Computed values

TASK on r2SCAN+rVV10 geometries predicts that MoSe2 (2H polytype, P63/mmc) containing 3.2×10²⁰ Te atoms per cm³ on 1% of its Se lattice sites (bulk layered host at its undoped r2SCAN+rVV10 lattice constants, regularly spaced neutral dopants, without spin-orbit effects) (remark: not checked against measurements) has an energy of the conduction valley at 0.25 of the way from K to H relative to the band edge (undoped host) of 0.032 eV, a change on doping in the energy of the conduction valley at 0.25 of the way from K to H relative to the band edge of 0.013 eV, a depth of the valence valley at K below the valence band edge (undoped host) of 0.330 eV and a change on doping in the depth of the valence valley at K below the valence band edge of -0.005 eV.
r2SCAN on r2SCAN+rVV10 geometries predicts that WSe2 (2H polytype, P63/mmc) containing 6.7×10²⁰ Br atoms per cm³ on 2.08% of its Se lattice sites (bulk layered host at its undoped r2SCAN+rVV10 lattice constants, regularly spaced neutral dopants, without spin-orbit effects) (remark: not checked against measurements) has an energy of the conduction valley at 0.25 of the way from K to H relative to the band edge (undoped host) of 0.255 eV, a change on doping in the energy of the conduction valley at 0.25 of the way from K to H relative to the band edge of 0.072 eV, a depth of the valence valley at K below the valence band edge (undoped host) of 0.225 eV and a change on doping in the depth of the valence valley at K below the valence band edge of -0.007 eV.
LAK on r2SCAN+rVV10 geometries predicts that 2H-MoSe2 (P63/mmc) with Sb on 1% of the Se sites (3.2×10²⁰ cm⁻³) (bulk layered crystal, periodic array of neutral dopants, at the undoped r2SCAN+rVV10 lattice, no spin-orbit coupling) (remark: not checked against measurements) has an energy of the conduction valley at 0.25 of the way from K to H relative to the band edge (undoped host) of 0.172 eV, a change on doping in the energy of the conduction valley at 0.25 of the way from K to H relative to the band edge of 0.009 eV, a depth of the valence valley at K below the valence band edge (undoped host) of 0.315 eV and a change on doping in the depth of the valence valley at K below the valence band edge of -0.061 eV.
r2SCAN on r2SCAN+rVV10 geometries predicts that WS2 (2H polytype, P63/mmc) containing 7.7×10²⁰ C atoms per cm³ on 2.08% of its S lattice sites (bulk layered host at its undoped r2SCAN+rVV10 lattice constants, regularly spaced neutral dopants, without spin-orbit effects) (remark: not checked against measurements) has an energy of the conduction valley at 0.25 of the way from K to H relative to the band edge (undoped host) of 0.169 eV and a change on doping in the energy of the conduction valley at 0.25 of the way from K to H relative to the band edge of -0.088 eV.
TASK on r2SCAN+rVV10 geometries predicts that substitutionally doped 2H-WS2 (P63/mmc, Sb on S, site fraction 6.25%, N_Sb = 2.3×10²¹ cm⁻³) (bulk layered host at its undoped r2SCAN+rVV10 lattice constants, regularly spaced neutral dopants, without spin-orbit effects) (remark: not checked against measurements; its carriers are neither clearly free nor bound) has an energy of the conduction valley at 0.25 of the way from K to H relative to the band edge (undoped host) of 0.022 eV.
TASK on r2SCAN+rVV10 geometries predicts that 2H-MoSe2 (P63/mmc) with Ti on 4.17% of the Mo sites (6.7×10²⁰ cm⁻³) (bulk layered crystal, periodic array of neutral dopants, at the undoped r2SCAN+rVV10 lattice, no spin-orbit coupling) (remark: not checked against measurements; its carriers are neither clearly free nor bound) has an energy of the conduction valley at 0.25 of the way from K to H relative to the band edge (undoped host) of 0.032 eV, a change on doping in the energy of the conduction valley at 0.25 of the way from K to H relative to the band edge of 0.007 eV and a depth of the valence valley at K below the valence band edge (undoped host) of 0.330 eV.
LAK on r2SCAN+rVV10 geometries predicts that substitutionally doped 2H-WSe2 (P63/mmc, Re on W, site fraction 12.5%, N_Re = 2.0×10²¹ cm⁻³) (bulk vdW solid, neutral dopant array, undoped-host lattice parameters from r2SCAN+rVV10, site point group mm2, SOC off) (remark: not checked against measurements; another form is close in energy, and other methods may prefer it; its carriers are neither clearly free nor bound) has an energy of the conduction valley at 0.25 of the way from K to H relative to the band edge (undoped host) of 0.263 eV, a depth of the valence valley at K below the valence band edge (undoped host) of 0.223 eV and a change on doping in the depth of the valence valley at K below the valence band edge of -0.115 eV.